Relaxed structures from a DFT study of MeOH adsorbed on bare α-Al2O3(1-102)

They can include metastable forms and reference structures, such as a clean host or a free molecule. Learned potentials proposed many of the starting structures, and made any amorphous part.

A slab (Al60CH4O91), relaxed in r2SCAN+rVV10 with the first 50 atoms held:
156
Lattice="10.7983 0 0 0.6738 11.2722 0 0 0 26" pbc="T T F"
O 1.942 0.214 5
O 6.597 0.615 5
O 8.556 2.468 5
O 2.412 2.869 5
O 4.371 4.723 5
O 9.026 5.123 5
O 10.985 6.977 5
O 4.841 7.378 5
O 6.8 9.231 5
O 0.657 9.632 5
Al 8.32 0.701 5.405
Al 1.066 1.7 5.405
Al 4.136 2.955 5.405
Al 7.68 3.955 5.405
Al 10.749 5.21 5.405
Al 3.495 6.209 5.405
Al 6.565 7.464 5.405
Al 10.109 8.464 5.405
Al 2.38 9.719 5.405
Al 5.924 10.718 5.405
O 10.227 0.906 5.92
O 4.373 1.151 5.92
O 6.042 3.16 5.92
O 10.987 3.405 5.92
O 1.858 5.415 5.92
O 6.802 5.66 5.92
O 8.472 7.669 5.92
O 2.618 7.914 5.92
O 4.287 9.924 5.92
O 9.231 10.169 5.92
Al 2.884 0.315 6.686
Al 6.163 1.457 6.686
Al 9.498 2.569 6.686
Al 1.978 3.712 6.686
Al 5.314 4.824 6.686
Al 8.592 5.966 6.686
Al 1.129 7.078 6.686
Al 4.408 8.221 6.686
Al 7.743 9.333 6.686
Al 11.021 10.475 6.686
O 7.975 1.323 7.135
O 1.775 1.754 7.135
O 3.791 3.577 7.135
O 8.389 4.008 7.135
O 10.404 5.831 7.135
O 4.204 6.263 7.135
O 6.22 8.086 7.135
O 10.818 8.517 7.135
O 2.035 10.34 7.135
O 6.633 10.772 7.135
O 5.488 1.727 8.408
O 10.095 2.151 8.414
O 1.301 3.978 8.414
O 5.911 4.407 8.411
O 7.917 6.235 8.412
O 1.724 6.66 8.412
O 3.73 8.488 8.411
O 8.338 8.916 8.413
O 10.345 10.742 8.413
O 4.151 11.17 8.408
Al 8.595 0.927 8.804
Al 1.107 2.051 8.806
Al 4.407 3.18 8.803
Al 7.721 4.306 8.805
Al 11.024 5.435 8.804
Al 3.533 6.559 8.803
Al 6.836 7.691 8.803
Al 10.148 8.818 8.804
Al 2.655 9.947 8.806
Al 5.956 11.071 8.799
O 7.097 0.097 9.497
O 1.233 0.346 9.503
O 2.912 2.348 9.501
O 7.85 2.599 9.501
O 9.527 4.604 9.499
O 3.662 4.851 9.498
O 5.34 6.858 9.494
O 10.277 7.11 9.498
O 1.154 9.115 9.499
O 6.092 9.365 9.5
Al 3.031 0.645 10.208
Al 6.355 1.767 10.185
Al 9.663 2.896 10.194
Al 2.163 4.017 10.197
Al 5.47 5.152 10.186
Al 8.781 6.279 10.188
Al 1.284 7.408 10.191
Al 4.592 8.533 10.189
Al 7.896 9.664 10.191
Al 11.212 10.785 10.197
O 4.848 0.546 10.562
O 9.459 0.968 10.585
O 0.671 2.79 10.592
O 5.278 3.223 10.577
O 7.28 5.056 10.581
O 1.087 5.479 10.583
O 3.093 7.306 10.581
O 7.703 7.737 10.584
O 9.704 9.564 10.588
O 3.515 9.988 10.578
O 2.393 0.927 11.895
O 6.97 1.347 11.866
O 8.982 3.192 11.859
O 2.784 3.623 11.863
O 4.796 5.448 11.854
O 9.397 5.882 11.86
O 0.611 7.705 11.86
O 5.22 8.12 11.852
O 7.22 9.971 11.867
O 1.025 10.394 11.869
Al 5.407 0.131 12.269
Al 8.788 1.234 12.308
Al 1.293 2.349 12.33
Al 4.588 3.486 12.297
Al 7.881 4.639 12.303
Al 0.413 5.741 12.31
Al 3.683 6.883 12.303
Al 7.025 7.993 12.305
Al 10.301 9.144 12.309
Al 2.861 10.296 12.323
O 4.742 1.792 13.037
O 4.641 10.524 13.03
O 10.568 1.539 13.083
O 6.391 3.81 13.059
O 0.531 4.043 13.074
O 2.2 6.051 13.074
O 7.147 6.3 13.077
O 8.807 8.309 13.073
O 2.959 8.555 13.073
O 9.555 10.809 13.087
Al 6.618 2.023 13.555
Al 9.699 3.248 13.583
Al 2.437 4.246 13.592
Al 5.507 5.499 13.579
Al 9.054 6.502 13.589
Al 1.325 7.762 13.582
Al 4.862 8.748 13.566
Al 7.929 10.009 13.581
Al 0.686 11.007 13.594
Al 3.126 0.989 13.789
O 8.335 2.08 13.989
O 2.195 2.492 14.01
O 4.166 4.329 13.989
O 8.819 4.734 13.993
O 10.775 6.593 13.995
O 4.632 6.986 13.99
O 6.584 8.852 14.006
O 11.235 9.242 13.998
O 2.397 11.09 14.019
O 6.352 0.231 14.057
H 5.104 0.352 14.945
O 4.186 0.629 15.341
H 4.038 10.053 15.879
C 4.438 10.964 16.337
H 2.968 0.152 16.917
H 5.282 10.722 16.982

A slab (Al60CH4O91), relaxed in r2SCAN+rVV10 with the first 50 atoms held:
156
Lattice="10.7983 0 0 0.6738 11.2722 0 0 0 26" pbc="T T F"
O 1.942 0.214 5
O 6.597 0.615 5
O 8.556 2.468 5
O 2.412 2.869 5
O 4.371 4.723 5
O 9.026 5.123 5
O 10.985 6.977 5
O 4.841 7.378 5
O 6.8 9.231 5
O 0.657 9.632 5
Al 8.32 0.701 5.405
Al 1.066 1.7 5.405
Al 4.136 2.955 5.405
Al 7.68 3.955 5.405
Al 10.749 5.21 5.405
Al 3.495 6.209 5.405
Al 6.565 7.464 5.405
Al 10.109 8.464 5.405
Al 2.38 9.719 5.405
Al 5.924 10.718 5.405
O 10.227 0.906 5.92
O 4.373 1.151 5.92
O 6.042 3.16 5.92
O 10.987 3.405 5.92
O 1.858 5.415 5.92
O 6.802 5.66 5.92
O 8.472 7.669 5.92
O 2.618 7.914 5.92
O 4.287 9.924 5.92
O 9.231 10.169 5.92
Al 2.884 0.315 6.686
Al 6.163 1.457 6.686
Al 9.498 2.569 6.686
Al 1.978 3.712 6.686
Al 5.314 4.824 6.686
Al 8.592 5.966 6.686
Al 1.129 7.078 6.686
Al 4.408 8.221 6.686
Al 7.743 9.333 6.686
Al 11.021 10.475 6.686
O 7.975 1.323 7.135
O 1.775 1.754 7.135
O 3.791 3.577 7.135
O 8.389 4.008 7.135
O 10.404 5.831 7.135
O 4.204 6.263 7.135
O 6.22 8.086 7.135
O 10.818 8.517 7.135
O 2.035 10.34 7.135
O 6.633 10.772 7.135
O 5.488 1.727 8.408
O 10.095 2.151 8.414
O 1.301 3.977 8.414
O 5.911 4.407 8.411
O 7.917 6.235 8.412
O 1.724 6.66 8.412
O 3.73 8.487 8.411
O 8.338 8.916 8.413
O 10.345 10.742 8.413
O 4.151 11.17 8.408
Al 8.595 0.927 8.804
Al 1.107 2.051 8.806
Al 4.407 3.18 8.804
Al 7.721 4.306 8.805
Al 11.024 5.435 8.804
Al 3.533 6.559 8.803
Al 6.836 7.691 8.803
Al 10.148 8.818 8.804
Al 2.655 9.947 8.806
Al 5.956 11.071 8.799
O 7.097 0.097 9.497
O 1.233 0.346 9.503
O 2.912 2.348 9.501
O 7.85 2.599 9.501
O 9.527 4.604 9.499
O 3.661 4.851 9.498
O 5.34 6.858 9.494
O 10.277 7.11 9.498
O 1.154 9.115 9.499
O 6.092 9.365 9.5
Al 3.031 0.645 10.208
Al 6.355 1.767 10.185
Al 9.664 2.896 10.194
Al 2.163 4.017 10.197
Al 5.47 5.151 10.187
Al 8.781 6.279 10.188
Al 1.284 7.408 10.191
Al 4.592 8.532 10.189
Al 7.896 9.664 10.191
Al 11.212 10.784 10.196
O 4.848 0.547 10.562
O 9.459 0.968 10.585
O 0.672 2.79 10.592
O 5.278 3.223 10.577
O 7.28 5.056 10.581
O 1.087 5.478 10.584
O 3.092 7.305 10.581
O 7.703 7.737 10.584
O 9.704 9.564 10.588
O 3.514 9.988 10.577
O 2.393 0.925 11.895
O 6.97 1.348 11.865
O 8.983 3.192 11.859
O 2.785 3.623 11.863
O 4.796 5.447 11.854
O 9.397 5.883 11.86
O 0.611 7.705 11.86
O 5.22 8.119 11.852
O 7.219 9.972 11.868
O 1.025 10.393 11.868
Al 5.406 0.132 12.27
Al 8.789 1.235 12.307
Al 1.295 2.348 12.33
Al 4.588 3.485 12.298
Al 7.881 4.64 12.303
Al 0.413 5.74 12.31
Al 3.683 6.882 12.303
Al 7.025 7.993 12.306
Al 10.301 9.143 12.309
Al 2.861 10.296 12.321
O 4.743 1.791 13.04
O 4.64 10.522 13.027
O 10.569 1.539 13.083
O 6.391 3.81 13.059
O 0.531 4.043 13.074
O 2.2 6.051 13.074
O 7.147 6.3 13.077
O 8.806 8.31 13.074
O 2.959 8.555 13.072
O 9.555 10.809 13.086
Al 6.62 2.024 13.553
Al 9.7 3.248 13.583
Al 2.437 4.245 13.593
Al 5.507 5.499 13.579
Al 9.054 6.502 13.589
Al 1.325 7.762 13.582
Al 4.86 8.748 13.565
Al 7.929 10.01 13.582
Al 0.684 11.008 13.593
Al 3.128 0.986 13.796
O 8.336 2.08 13.988
O 2.196 2.491 14.009
O 4.166 4.33 13.989
O 8.819 4.734 13.993
O 10.775 6.593 13.995
O 4.632 6.986 13.99
O 6.582 8.852 14.007
O 11.235 9.242 13.998
O 2.396 11.089 14.019
O 6.353 0.234 14.057
H 5.113 0.385 14.947
O 4.185 0.614 15.345
H 3.463 10.575 16.116
H 5.162 10.013 16.19
C 4.495 10.873 16.3
H 3.926 0.003 17.307

A slab (Al60CH4O91), relaxed in r2SCAN+rVV10 with the first 50 atoms held:
156
Lattice="10.7983 0 0 0.6738 11.2722 0 0 0 26" pbc="T T F"
O 1.942 0.214 5
O 6.597 0.615 5
O 8.556 2.468 5
O 2.412 2.869 5
O 4.371 4.723 5
O 9.026 5.123 5
O 10.985 6.977 5
O 4.841 7.378 5
O 6.8 9.231 5
O 0.657 9.632 5
Al 8.32 0.701 5.405
Al 1.066 1.7 5.405
Al 4.136 2.955 5.405
Al 7.68 3.955 5.405
Al 10.749 5.21 5.405
Al 3.495 6.209 5.405
Al 6.565 7.464 5.405
Al 10.109 8.464 5.405
Al 2.38 9.719 5.405
Al 5.924 10.718 5.405
O 10.227 0.906 5.92
O 4.373 1.151 5.92
O 6.042 3.16 5.92
O 10.987 3.405 5.92
O 1.858 5.415 5.92
O 6.802 5.66 5.92
O 8.472 7.669 5.92
O 2.618 7.914 5.92
O 4.287 9.924 5.92
O 9.231 10.169 5.92
Al 2.884 0.315 6.686
Al 6.163 1.457 6.686
Al 9.498 2.569 6.686
Al 1.978 3.712 6.686
Al 5.314 4.824 6.686
Al 8.592 5.966 6.686
Al 1.129 7.078 6.686
Al 4.408 8.221 6.686
Al 7.743 9.333 6.686
Al 11.021 10.475 6.686
O 7.975 1.323 7.135
O 1.775 1.754 7.135
O 3.791 3.577 7.135
O 8.389 4.008 7.135
O 10.404 5.831 7.135
O 4.204 6.263 7.135
O 6.22 8.086 7.135
O 10.818 8.517 7.135
O 2.035 10.34 7.135
O 6.633 10.772 7.135
O 5.488 1.727 8.408
O 10.095 2.151 8.414
O 1.301 3.977 8.414
O 5.911 4.407 8.411
O 7.917 6.235 8.412
O 1.724 6.66 8.412
O 3.73 8.488 8.411
O 8.338 8.916 8.413
O 10.345 10.742 8.413
O 4.151 11.17 8.408
Al 8.596 0.927 8.804
Al 1.107 2.051 8.806
Al 4.407 3.18 8.803
Al 7.721 4.306 8.805
Al 11.024 5.435 8.804
Al 3.533 6.559 8.803
Al 6.836 7.691 8.803
Al 10.148 8.818 8.804
Al 2.655 9.947 8.806
Al 5.956 11.071 8.799
O 7.097 0.097 9.497
O 1.233 0.346 9.503
O 2.912 2.348 9.501
O 7.85 2.599 9.501
O 9.527 4.604 9.499
O 3.662 4.851 9.498
O 5.34 6.858 9.494
O 10.277 7.11 9.498
O 1.154 9.115 9.499
O 6.092 9.365 9.5
Al 3.031 0.645 10.208
Al 6.355 1.766 10.185
Al 9.663 2.896 10.194
Al 2.163 4.017 10.197
Al 5.47 5.152 10.186
Al 8.782 6.279 10.188
Al 1.284 7.408 10.191
Al 4.592 8.533 10.189
Al 7.896 9.664 10.191
Al 11.213 10.784 10.196
O 4.848 0.546 10.562
O 9.459 0.968 10.585
O 0.671 2.79 10.592
O 5.278 3.223 10.577
O 7.28 5.056 10.581
O 1.088 5.478 10.583
O 3.093 7.306 10.581
O 7.703 7.737 10.584
O 9.704 9.564 10.588
O 3.515 9.988 10.578
O 2.393 0.927 11.895
O 6.97 1.347 11.866
O 8.982 3.192 11.859
O 2.785 3.623 11.863
O 4.796 5.447 11.854
O 9.397 5.882 11.86
O 0.611 7.705 11.86
O 5.22 8.119 11.852
O 7.22 9.971 11.867
O 1.025 10.393 11.869
Al 5.407 0.131 12.27
Al 8.788 1.234 12.308
Al 1.292 2.349 12.33
Al 4.588 3.485 12.297
Al 7.881 4.639 12.303
Al 0.413 5.74 12.31
Al 3.683 6.883 12.303
Al 7.025 7.993 12.305
Al 10.301 9.144 12.309
Al 2.861 10.295 12.323
O 4.742 1.791 13.037
O 4.641 10.524 13.03
O 10.568 1.539 13.083
O 6.391 3.809 13.059
O 0.531 4.043 13.074
O 2.2 6.051 13.074
O 7.147 6.3 13.077
O 8.807 8.309 13.073
O 2.96 8.555 13.073
O 9.556 10.809 13.087
Al 6.619 2.022 13.555
Al 9.699 3.248 13.584
Al 2.437 4.245 13.592
Al 5.507 5.499 13.579
Al 9.054 6.502 13.589
Al 1.325 7.762 13.582
Al 4.862 8.748 13.566
Al 7.929 10.009 13.581
Al 0.686 11.007 13.594
Al 3.126 0.989 13.788
O 8.335 2.08 13.989
O 2.195 2.492 14.01
O 4.166 4.329 13.989
O 8.819 4.734 13.993
O 10.775 6.592 13.995
O 4.632 6.985 13.99
O 6.584 8.851 14.006
O 11.235 9.242 13.998
O 2.397 11.089 14.02
O 6.353 0.231 14.056
H 5.101 0.352 14.95
O 4.183 0.628 15.343
H 4.081 10.031 15.878
C 4.436 10.961 16.336
H 2.933 0.129 16.886
H 5.267 10.753 17.009
